DFT results

With r2SCAN, we obtain for GaFeSr2F9 (P2_1) a net magnetic moment of 0.3 μB per atom.
With LDA, we obtain for W3Mn (R-3m) (remark: doubtful) a net magnetic moment of 0.3 μB per atom.
With r2SCAN, we obtain for Cr3Ru3P2 (Pm) (on the lattice of Mo3Ru3P2) (remark: doubtful) a net magnetic moment of 0.2 μB per atom.
With PBE+U, we obtain for VRuLa2O6 (P4/mmm) a net magnetic moment of 0.1 μB per atom.
Calculations on Sn2Mn3V3 (P-6m2) (biaxially strained by +1.6% in the (0001) plane) with WC yield a net magnetic moment of 0.3 μB per atom.
With PBE, we obtain for Fe9Pt2Pd (P4/mmm) a net magnetic moment of 2.1 μB per atom.
Calculations on PdCo3 (P-3m1) (+3% [0001] uniaxial strain, lateral dimensions fixed) with PBEsol yield a net magnetic moment of 1.3 μB per atom.
Calculations on MnTe (Cmcm) with HSE06 yield a net magnetic moment of 0.0 μB per atom.